Calculations on Al2In2N2PAs [Pmm2, no. 25] with DFT-LDA yield a N(E) within ~0.2 eV of EF of 0.179 states/eV per atom.